Simulation summary

potassium tin tribromide (KSnBr₃) [Pnma] | HSE06 | magnetization M: 0.00 μB/atom
CdGa7Al7PbAs16 [C2], (221) surface | r²SCAN | E_surf: 0.74 J m-2
Hf₅Te₄ [I4/m] | GGA-PBEsol | calculated density: 11.10 g/cm^3 | energy relative to competing phases: -28 meV/atom | total DOS at the Fermi energy: 0.58 per eV per atom
Sr₃Ca₄Zn₈Os(CO₃)₁₆ [R3̄] | r²SCAN | calculated density: 4.01 g/cm^3 | energy relative to competing phases: 53 meV/atom | cohesive energy per atom: 5.52 eV/atom
Rh3In5SiTe [Fmm2], (101) surface | GGA-PBEsol | E_surf: 1.00 J m-2
LiAuGa2O4 [P-3m1], (01-12) surface | r²SCAN | E_surf: 0.88 J m-2
Hf2TaMoC4 [R-3m] | r²SCAN | magnetization M: 0.00 μB/atom
Rb₃W₂O₈ [C2/m] | r²SCAN | weighted surface energy of the Wulff shape: 0.25 J m-2 | percentage area of the main crystallographic form in the equilibrium habit: 27 % | degree of flatness of the equilibrium particle shape: 1.11 | elongation of the equilibrium crystal shape: 1.01 | E_f of a 5 nm nanoparticle: -2.147 eV/atom
GaNbSi₂₂O₄₈ [C2] | r²SCAN+rVV10 | STH binding energy: 1.14 eV | self-trapped hole (STH) level above Ev: 2.59 eV
Cd₄ZnBe₃S₈ [P4̄], Na replacing Cd (Na_Cd) | r²SCAN+rVV10, against HSE06's band edges | dopant acceptor level above the VBM: 0.49 eV | depth of the defect's deepest level from the nearer band edge: 0.49 eV
ScNb₂N₃ [C2/m] | r²SCAN | elastic shear modulus: 160 GPa | tensile modulus: 403 GPa
FePd [C2/m] | r²SCAN | incompressibility: 173 GPa
Zn8In3Ga5O20 [R3m] | r²SCAN | V/N: 11.5 A^3/atom
Zr₄ON(100) surface [I4₁md] | r²SCAN | E_vac − EF: 3.36 eV
NiMo₂O₇ [P1̄] | r²SCAN+U+rVV10 | formation enthalpy: -1.71 eV/atom
PbCd₂Te₄ [I4̄2m] | r²SCAN+rVV10 | calculated density: 6.33 g/cm^3 | energy relative to competing phases: 156 meV/atom | cohesive energy per atom: 2.53 eV/atom | total DOS at the Fermi energy: 0.20 per eV per atom